First-principles data

Si impurity at the Sigma 3 (111) symmetric tilt boundary about [1-10] in bcc Ta (Γ = 1/0.76 atoms/nm²) was studied in DFT-r2SCAN (remark: not checked against measurements; the host has moments that may be an artifact), where its E(solute at its as-cleaved free-surface site) − E(solute on a substitutional site in bulk Ta) equals -1.44 eV.

A complex of a hafnium-on-zirconium substitution and a tantalum-on-zirconium substitution in monoclinic zirconium dioxide (charge +1, atom: Hf with 7 O at 2.05 to 2.29 Å, part of the defect) was studied in HSE06 ΔSCF on r²SCAN geometries (remark: such values missed their lab check, which had only other elements; the frozen core may make Hf's shifts 10 to 20% too large), where its Hf 4f core-level binding energy shift relative to substitutional Hf on the Zr site in charge state 0 equals 0.24 eV.

Within rev-vdW-DF2 on r²SCAN+rVV10 geometries, the reaction Al-O + CH3OH → Al-OCH3 + H-O of one molecule with one Al-O bond in amorphous LaAlO₃ network (at one 1.78 Å bond picked for a low transition state and for a low product, with the attacked Al bonded to 4 O, and the leaving O to 3 Al and 1 La at angles of 91°, 92° and 175° to the bond) (remark: not checked against measurements; a learned potential made the glass; the search is unsure in glasses with a metal) is found to have an insertion energy of the intact molecule from the gas phase to a site beside the bond in the empty glass of 0.29 eV.

Within RPBE, a 6-atom Mg cluster on the bare TiN(100) surface (not reacted with the substrate) (remark: the same calculation in r2SCAN+rVV10 missed its lab check; a larger cell may hold a lower, longer shape) is found to have a relative energy of the upright or heaped isomer with respect to the flat-lying isomer of 0.16 eV.

Within RPBE ΔSCF on r²SCAN+rVV10 geometries, a surface Cu atom (bonded to 8 Cu, and to 2 O of the adsorbate; level with the adsorbate-free surface's top heavy atom) beside reacted H2O2 (split into 2 × OH (on Cu)) on bare Cu(100) slab (at a coverage of 0.99/nm²) (remark: other products may be lower) is found to have a Cu 2p3/2 core-level binding energy (CLBE, Fermi-level reference, aligned to one measured peak) of 932.29 eV and a Cu 2p3/2 binding energy shift relative to the substrate peak of -0.52 eV.

H transfer to the surface (Si₂H₆* → SiH₃SiH₂* + H*) on the Si-terminated (112) slab of tetragonal WSi₂ with a preadsorbed F layer of 16.9 atoms nm⁻² (surface cell area 1.24 nm²) was studied in optB88-vdW//rev-vdW-DF2 (remark: the same calculation in rev-vdW-DF2 missed its lab check on clean surfaces' barriers; the layer has a lower arrangement that the search missed; the surface itself rearranges; counts from the reactant's rearranged layer; the top may be too high, as its layer is in a higher form than the reactant's; may include a further rebuilding of the surface), where its saddle-point energy with respect to the gaseous reactant equals 1.15 eV.

An interstitial palladium atom in paraguanajuatite (bismuth(III) selenide) was studied in DD-RSH-CAM (remark: a lower state may be missing; spin-orbit coupling matters here, and is left out; less sure for a partly filled d or f shell; this method missed its lab check), where its E(+/0) - E_VBM equals 0.56 eV and its E_CBM - E(+/0) equals 0.18 eV.

Within harmonic transition-state theory on RPBE//rev-vdW-DF2, Al(CH₃)₂Cl* → Al(CH₃)Cl* + CH₃* on CH₂CHCH₂-precovered (3.2 nm⁻²) Al/Ni-terminated NiAl(110) (surface cell area 0.94 nm²) (remark: the barrier may be too high, as the path starts above the reactants' lowest state; the saddle has no imaginary mode on a rigid slab; may be too fast, as any rise to the separated fragments isn't counted) is found to have a log10 γ (reaction probability per gas-phase collision with the surface, no blocking by the layer, 300 °C) of -17.9.

Within CCSD(T)//ωB97X-D3(BJ), gaseous CuCl(OH) (name: chloro(hydroxo)copper) (remark: not checked against measurements; this method's vertical and adiabatic electronic energies are in an impossible order, so at least one is poor) is found to have an ionization energy without geometry relaxation of 10.81 eV.

CH₃ on Ir(211) in the presence of preadsorbed EtCp (1.6 ligands/nm²) (surface cell area 1.82 nm²) was studied in RPBE//rev-vdW-DF2 (remark: the same calculation in rev-vdW-DF2 missed its lab check on clean surfaces), where its adsorbate binding energy (negative = attractive) equals -2.00 eV.

Within r²SCAN + T-matrix, a beryllium-on-gallium substitution in zinc-blende gallium(III) arsenide (F-43m, No. 216) (charge state -1) (remark: not checked against measurements; the defect's scattering is probably a little low; a charged defect's resonance can depend on the cell's size) is found to have a ν_res, lowest resonant scattering frequency of phonons, sharp or broad, from phase shifts of 3.6 THz.

The etch step *Ga + *NH2 + HF(g) + HF(g) → *Ga-F + HF(g) + NH3(g) (HF turning NH2 into NH3, with a second HF as the proton's relay) on GaN(0001) surface with 3/4 ML NH₂ and 1/4 ML NH₃ atop the surface Ga atoms (1.05 nm² surface cell) was studied in rev-vdW-DF2//r²SCAN+rVV10 (remark: not checked against measurements; a barrierless path may exist; a higher saddle may lie on the way; the polar slab has an unscreened field; the saddle covers only a later part of the step; the saddle covers only part of the step), where its barrier for the reverse step, starting from the adsorbed products equals 0.16 eV.

the surface obtained from bare rutile GeO₂(110) by removing 3.7 O per nm² and incorporating 2 F for every O lost (1.07 nm² surface cell) was studied in r²SCAN+rVV10 (remark: sensitive to the slab's thickness), where its initial mean Bader charge of surface Ge later bonded to 1 added F equals 2.54 e, its post-modification mean Bader charge of surface Ge bound to 1 added F equals 2.62 e, its average backbond length to O before the modification for surface Ge bound to 1 of the added F (intact backbonds only) equals 1.893 Å and its ⟨d(Ge–O)⟩ of the intact back bonds after modification for surface Ge bonded to 1 of the added F atoms equals 1.899 Å.

Within RPBE//rev-vdW-DF2, CH₃C(C)NCCHN* → CH₃C(C)NC* + HCN* on the Al/Co-terminated CoAl(110) surface with 14.3 preadsorbed Al atoms/nm² (surface cell area 0.91 nm²) (remark: an adsorbed state may be short-lived; the barrier may be too high, as the path starts above the reactants' lowest state; the surface itself rearranges; the barrier may be too low, as DFT didn't follow the whole path) is found to have an activation energy (Ea) relative to the adsorbed reactant state of 1.68 eV.

the reaction MoO2(acac)2(g) + 3 H2O(g) → Mo(s) + 7/2 C2H4(g) + 3 HCHO(g) + 3 O2(g) (acac: acetylacetonate) was studied in rev-vdW-DF2 (remark: this method missed its lab check, putting depositions too far uphill), where its ZPE-uncorrected reaction energy (electronic energies only) equals 19.53 eV, its thermodynamic driving force as ΔG of reaction at 200 °C, each gas at 1 bar equals 14.71 eV, its thermodynamic driving force as ΔG of reaction at 300 °C, each gas at 1 bar equals 13.84 eV and its thermodynamic driving force as ΔG of reaction at 400 °C, each gas at 1 bar equals 12.98 eV.

gaseous NbCl5(NHMe2) (name: pentachloro(dimethylamine)niobium) was studied in ωB97M-V//ωB97X-D3(BJ) (remark: not checked against measurements), where its ionization energy without geometry relaxation equals 10.61 eV, its IE_ad (cation made up of loosely associated fragments) equals 8.86 eV, its vertical electron affinity EA_v equals 2.73 eV, its adiabatic electron affinity equals 3.14 eV and its vertical detachment energy of the anion equals 3.36 eV.

a single Rh adatom at a close-packed step of V(110) was studied in transition-state theory on r²SCAN+rVV10 with PBEsol's prefactor (remark: this method missed its lab check on barriers; the adatom is metastable, as it's lower once it enters or rearranges the surface), where its jump rate per path over the step edge to the lower terrace at 25 °C equals 1.2e-15 s⁻¹, its jump rate per path over the step edge to the lower terrace at 100 °C equals 3.4e-10 s⁻¹, its jump rate per path over the step edge to the lower terrace at 250 °C equals 0.00057 s⁻¹ and its jump rate per path over the step edge to the lower terrace at 400 °C equals 1.6 s⁻¹.

Within DFT-r2SCAN, a complex of a chlorine-on-selenium substitution and a chlorine-on-selenium substitution in 2H-tungsten diselenide (2H polytype, at the measured lattice, charge -1, C2v but nearly D3h symmetry, atom: one of the defect's two Cl, with 3 W as neighbours) is found to have an Einstein frequency along the stiffest axis (all other atoms fixed) of 227 1/cm, an Einstein wavenumber along the intermediate principal axis (all other atoms fixed) of 205 1/cm and a single-atom vibrational frequency in the softest direction with all other atoms frozen of 190 1/cm.

Within LDA on r²SCAN+rVV10 geometries, a polar o-phase (Pca21) HfO₂ (001) film with 6 layers of metal ions and vacuum on both sides (polar axis c, 1×2 cell, with 2 × (OH⁻ added on the positive face and H⁺ added on the negative face), doped with 1 N for O and 1 F for O per 52 Å² cell, dopants in the outermost cation layer at the polarization's positive face) (remark: not checked against measurements; includes a lasting rearrangement of the host; sensitive to the arrangement of H) is found to have a doping-induced shift of the vacuum level at the positive polar face relative to that at the negative polar face of -0.56 eV.

Within DFT-r2SCAN, O interstitial at the 90° Shockley partial dislocation in cubic germanium (Fd-3m, No. 227) (Burgers vector 1/6⟨112⟩, line along ⟨110⟩, glide plane (111), core structure: glide set, with the single-period reconstruction, one defect per 16.1 Å of line) is found to have a distance between oxygen and its closest atom in the bulk, charge 0 of 1.77 Å, a Löwdin partial charge of O in the bulk for the 0 charge state of -0.75 e and a bulk defect relaxation volume (q = 0) of 13.6 Å^3.

an extra Ru atom in amorphous ZrSiO4 (charge 0, mean over cells' lowest sites) was studied in DFT-r2SCAN (remark: a learned potential made the glass), where its Bader partial charge of ruthenium equals 0.40 e and its total spin moment M_tot equals 0.0 μB.

diffusion of the interstitial C along the coincidence interface of Al-terminated θ-CuAl2(001) with N-terminated WC-type TaN(0001) (3:15 coincidence cell, rotation angle 15°, TaN strained by 0.1% and -3.7%) was studied in DFT-r2SCAN (remark: this method missed its lab check; an idealized interface; metastable, as the host can rebuild around the defect), where its barrier height for diffusive migration along [010] equals 1.44 eV, its barrier height for diffusive migration along [-100] equals 1.44 eV, its minimum migration barrier over directions, relative to the bulk value equals 0.59 eV and its migration barrier in the easiest direction minus the bulk's, plus the segregation energy equals 0.06 eV.

Ir_i in amorphous CaMgSi₂O₆ (charge q = -1, EF − E_VBM = Eg/2, mean of the per-cell minimum-energy sites) was studied in DD-PBE0 on r²SCAN geometries (remark: not checked against measurements; a learned potential made the glass), where its solution energy relative to a free iridium atom equals -1.58 eV.

Within PBEsol on r²SCAN geometries, vacancy-mediated titanium diffusion in cubic trimolybdenum silicide (Pm-3n, No. 223) (Mo sublattice, paired with V_Mo, rich limits at the elemental references or the onset of spontaneous vacancy formation, other compounds not considered) (remark: the same calculation in r2SCAN missed its lab check; diffusion in real samples may be far faster) is found to have an activation energy for diffusion including vacancy formation in the molybdenum-rich limit of 5.55 eV and an activation energy for diffusion including vacancy formation in the silicon-rich limit of 5.05 eV.

A complex of a germanium-on-yttrium substitution and a zirconium-on-yttrium substitution in cubic yttria (Ia-3, No. 206) (charge +1, spin 1/2, on the Y site with 6 O at a mean 2.28 Å and the Y site with 6 O at a mean 2.28 Å, about C1 symmetry, nucleus: O with 1 Ge at 1.84 Å and 3 Y at 2.33 to 2.44 Å, 1.84 Å from the atom with the most spin) was studied in r²SCAN on HSE06 geometries (remark: this charge is never the stable one; in a test radical the isotropic part was over 25% off the all-electron value), where its ¹⁷O A_iso equals -50.7 MHz and its axial component of the ¹⁷O hyperfine tensor, (A∥ − A_iso)/2 equals -13.8 MHz.

Within r²SCAN+rVV10, the fluorinated rutile TiO₂ (110) surface in reconstructed form, terminal and bridging F present, with 2.6 O per nm² replaced by 2 F each (1.15 nm² surface cell) (remark: a rebuilt layer, which a real surface needn't reach; sensitive to the slab's thickness) is found to have a number of broken back bonds per cell of 13.

Within DFT-r2SCAN, Si diffusion along the Σ19 (116)[1-10] symmetric tilt grain boundary in bcc W (remark: this method missed its lab check; may depend on the cell's width) is found to have a silicon interstitial or interstitialcy migration barrier in the [33-1] direction of 4.75 eV.

Within RPBE//rev-vdW-DF2, the reaction Ti(CH3NCH2)(N(CH3)2)Cl2* → Ti(N(CH3)2)Cl2* + CH3NCH2* on Si/Ti-terminated Ti5Si3(0001) (remark: the program warned about an electronic state) is found to have an activation energy (Ea) relative to the adsorbed reactant state of 0.06 eV.

Within DFT-r2SCAN, a boron-on-oxygen substitution in zircon-type ZrSiO₄ is found to have a nearest-neighbour B–O distance, charge state 0 of 1.58 Å, a boron displacement from the lattice site in the 0 charge state of 0.78 Å, a nearest-neighbour B–Si distance, charge state -2 of 1.80 Å, a boron displacement from the lattice site in the -2 charge state of 0.13 Å, a nearest-neighbour B–Si distance, charge state -3 of 1.77 Å and a boron displacement from the lattice site in the -3 charge state of 0.16 Å.

Within RPBE on r²SCAN geometries, vacancy-mediated beryllium diffusion in cubic purple gold (Fm-3m, No. 225) (Al-site substitutional–vacancy pair, vacancy also on the Al site) (remark: the same calculation in r2SCAN missed its lab check) is found to have a Q at fixed vacancy concentration of 0.97 eV.

hexagonal hafnium (P6₃/mmc, No. 194) (under (10-10)[-12-10] shear, all other stress components relaxed) was studied in DFT-r2SCAN, where its interatomic distance of the Hf-Hf neighbours stretched most by the load at 11.2% strain in shear equals 3.397 Å, its interatomic distance of the Hf-Hf neighbours stretched most by the load at 12.2% strain in shear equals 3.425 Å and its interatomic distance of the Hf-Hf neighbours stretched most by the load at 14% strain in shear equals 3.476 Å.

Nb solute in orthorhombic molybdenum mononitride (Pnma, No. 62) (Δμi ≤ 0 and vacancy E_f ≥ 0 as the only bounds on the rich limits, no limits from other compounds) was studied in DFT-r2SCAN (remark: not checked against measurements; the perfect host can distort, which makes this less sure; this route is in doubt), where its equilibrium interstitial diffusion activation energy Q in the Mo-rich limit, measured from its lowest-energy site equals 10.72 eV and its equilibrium interstitial diffusion activation energy Q in the N-rich limit, measured from its lowest-energy site equals 11.75 eV.